With PET-OMat-S (machine-learned potential), we obtain for RuTiO3 (space group R-3m) a K0 of 172 GPa.

Calculations on HgBaNaSb (space group F-43m) with DFT-LDA yield a K0 of 39 GPa.

Calculations on Cu4Au3Rh (space group I4/mmm) with HSE06 hybrid DFT yield a K0 of 151 GPa.

With SevenNet-0 (machine-learned potential), we obtain for B2CS (space group I-42d) a K0 of 183 GPa.

With DFT (PBEsol), we obtain for Cr5Al (space group C2/m) a K0 of 239 GPa.

Calculations on K2MgZrSe3S (space group P1) with PET-OMat-S (machine-learned potential) yield a K0 of 39 GPa.

With HSE06 hybrid DFT, we obtain for AcCsSe2 (space group P63/mmc) (at the lattice parameters of CsAcTe2) a K0 of 12 GPa.

With WC, we obtain for In2Se (space group P-3m1) a K0 of 35 GPa.

Calculations on Cs3H2F (space group P-3m1) with PET-MAD-S 1.6 (machine-learned potential) yield a K0 of 13 GPa.

Calculations on Zn2Mg2STe3 (space group R3m) with HSE06 hybrid DFT yield a K0 of 44 GPa.

With r2SCAN meta-GGA, we obtain for AlAuS2 (space group P42/m) a K0 of 12 GPa.

Calculations on Ti2Ca2O5 (space group P4/mmm) (at the lattice parameters of Sr2Ti2O5) with DFT (PBEsol) yield a K0 of 111 GPa.